Compound	Space group	Case	Method	Remark	Surface energy γ [J/m^2]
Pt2ZnGe2	P-3m1	(10-10) surface, 11.2 Å film	HISS	doubtful: it includes the strain energy of another functional's geometry	1.23
RuNiLa<sub>2</sub>O<sub>6</sub>(010) surface	P2<sub>1</sub>/c, #14	film 8.5 angstroms in thickness	r2SCAN meta-GGA	-	1.36
(101) NbV<sub>5</sub>W<sub>4</sub> surface	P4/mmm, #123	12.0 Å thick layer	MACE-MPA-0 (machine-learned potential)	-	3.29
(100) GaAl<sub>2</sub>As<sub>3</sub> surface	Pmn2<sub>1</sub>, #31	6.0 Å thick layer	HSE06 hybrid DFT	-	0.82
(110) B<sub>2</sub>PAs surface	I-42d, #122	9.8 Å thick layer	PET-OMat-S (machine-learned potential)	-	1.67
(010) Sr<sub>2</sub>IrGe surface	Amm2, #38	11.8 Å thick layer	HSE06 hybrid DFT	doubtful: it includes the strain energy of another functional's geometry	0.81
Mg2Zn3Ga4	Fmmm	(110) surface, 4.4 Å film	HISS	doubtful: it includes the strain energy of another functional's geometry	0.69
(110) Au<sub>4</sub>Ag<sub>4</sub>Sn surface	I4/mmm, #139	18.9 Å thick layer	HSE06 hybrid DFT	doubtful: it includes the strain energy of another functional's geometry	0.98
(0001) W<sub>3</sub>Mo<sub>2</sub> surface	R-3m, #166	13.6 Å thick layer	DFT (PBEsol)	-	3.80
(100) AgBiSTe surface	P4/nmm, #129	9.4 Å thick layer	r2SCAN meta-GGA	-	0.10
(100) NbW<sub>2</sub>Mo<sub>8</sub> surface	C2/m, #12	11.2 Å thick layer	r2SCAN meta-GGA	-	3.70
(100) Cd<sub>5</sub>S<sub>2</sub>Se<sub>3</sub> surface	I-4m2, #119	6.3 Å thick layer	SCAN+rVV10	doubtful: it includes the strain energy of another functional's geometry	0.51
(11-20) YCu<sub>3</sub>P<sub>2</sub> surface	P-3m1, #164	3.9 Å thick layer	DFT-LDA	doubtful: it includes the strain energy of another functional's geometry	1.28
(010) Au<sub>6</sub>Ag<sub>2</sub>Ge surface	Cmmm, #65	14.1 Å thick layer	DFT-LDA	doubtful: it includes the strain energy of another functional's geometry	1.41
(10-10) CoGa<sub>2</sub>Al<sub>6</sub> surface	P-62m, #189	5.9 Å thick layer	r2SCAN+rVV10	-	1.13
(100) MnCo<sub>5</sub>Zn<sub>2</sub> surface	I4/mmm, #139	4.0 Å thick layer	HSE06 hybrid DFT	doubtful: it includes the strain energy of another functional's geometry	1.27